Calculated properties

LDA run on germanium disulfide (P4_2/nmc), Ge-site Au, sublattice concentration 1/8 (remark: doubtful: it relaxed to a cell whose proportions differ from the given one's by over 8%) finished: net magnetic moment of the simulation cell (spin only) = 0.010 Bohr magnetons, largest single-site spin moment (m_max) = 0.001 Bohr magnetons
GGA-PBEsol run on TaTi2Si3 (P2/m), neutral Ta vacancy defect, cell size N_atoms = 36 finished: near-Fermi-level density of states (DOS, window half-width ≈ 0.4 eV) = 0.613 states/eV per atom